Simulation summary

tetragonal AuCaFeP (P4/nmm) by DFT (r2SCAN) -> cell volume per atom 19 Å^3/atom